Computed values

Formula; Symmetry; Theory; Cell volume per atom [A^3/atom]
InAgZn; P-6m2, no. 187; HSE; 19.7